DFT (PBEsol) predicts that trigonal Ti$_3$MoAl$_2$ in P$\bar{3}$m1 has a bulk modulus B$_0$ of 147 GPa.
MS2 gives a 2D slab of GaVCGe a calculated bandgap energy of 0.00 eV.
r2SCAN meta-GGA gives a molybdenum-on-ruthenium substitution (MoRu) in B2 TiRu in Pm$\bar{3}$m (sublattice concentration 1/16) a N(E) within ~0.4 eV of E$_F$ of 0.289 states/eV per atom.
optPBE-vdW predicts that LuHCl in R-3m has an average volume per atom of 17.5 Å3/atom.
DFT-LDA gives MoIr2Al in P4/mmm a N(E) within ~0.2 eV of E$_F$ of 0.320 states/eV per atom and a mean Fermi velocity ⟨v$_F$⟩ of 6.512 10⁵ m/s.
DFT (PBEsol) gives the (100) surface plane of orthorhombic MoPt$_2$ in Immm (film 9.6 angstroms in thickness) a work function of 4.75 eV.
DFT (PBEsol) gives orthorhombic Cs$_2$Rb$_2$TeSe in Imma a transverse acoustic velocity v$_T$ in polycrystalline form of 1.224 km s⁻¹ and a θ$_D$ from the mean sound velocity of 111.7 K.
r2SCAN meta-GGA gives the neutral lanthanum vacancy (VLa) in tetragonal La$_2$Ir$_4$ZnGe$_3$ in P$\bar{4}$m2 (30 atoms per supercell) a N(E) within ~0.4 eV of E$_F$ of 0.472 states/eV per atom.